First-principles data

Q: What does DFT (LDA) give for AgCl in P6₃mc, no. 186 (remark: doubtful: it includes the strain energy of another functional's geometry)?
A: The energy relative to the rocksalt structure is 42.84 meV/atom.

Q: What does DFT (PBE) give for InTlBi2 in P3m1?
A: The volume is 41.2 Å³ per atom.

Task: estimate the DFT (PBEsol) result for wurtzite SiGe in P63mc (+1.2% uniaxial strain along [11-20]).
Answer: energy relative to the unstrained cell 1.415 meV/atom and uniaxial stress, positive in tension 1.759 GPa

Task: estimate the DFT (PBEsol) result for Ge₃Si₃N₈ in C2, no. 5 (biaxial ε_∥ = +1.6%, (001) plane).
Answer: lattice constant a 9.519 Å, lattice constant b 6.747 Å, lattice constant c 6.602 Å, density 4.605 g/cm³, mean distance to the nearest neighbour 1.774 Å and shortest distance from N to its first shell of neighbours 1.735 Å